{"compound": "rubidium hexaiodoplatinate", "space_group": "Fm-3m", "system": "(111) surface plane, 6.4 Å thin film", "method": "DFT (r2SCAN)", "surface energy [J/m^2]": 0.1}
{"compound": "InGaAsP", "space_group": "Pmc2_1", "system": "(010) surface plane, 7.2 Å thin film", "method": "DFT (PBE)", "surface energy [J/m^2]": 0.5}